Computed values

According to DFT (LDA), the (11-20) rhombohedral ordered AlP0.6As0.4 surface (R3m) (thickness t = 7.9 Å) has an ionisation energy of 5.63 eV.
According to DFT-PBEsol, the (110) chalcopyrite copper indium disulfide surface (thickness t = 5.8 Å) has an ionisation energy of 5.21 eV. In the lab, CuInS2 (I-42d) shows an ionisation energy of 5.05 eV.
According to DFT-PBEsol, the (110) tetragonal ordered In0.5Al0.5N surface (I-42d) (thickness t = 6.6 Å) has an ionisation energy of 5.33 eV.
At the DFT (LDA) level, a two-dimensional structure of Janus SnSSe (3-layer slab) (remark: doubtful) shows an ionisation energy of 6.53 eV.
According to DFT-PBEsol, the (010) orthorhombic ditantalum pentoxide surface (Pmmn) (thickness t = 13.1 Å) has an ionisation energy of 5.67 eV.
At the DFT (LDA) level, a two-dimensional structure of GST-124 shows an ionisation energy of 5.07 eV.
According to hybrid DFT (HSE06), the (110) tetragonal Ba2S3 surface (I4_1md) (thickness t = 4.3 Å) has an ionisation energy of 4.88 eV.
According to DFT-PBEsol, the (100) orthorhombic silver orthothiophosphate surface (Pmn2_1) (thickness t = 3.8 Å) has an ionisation energy of 5.30 eV.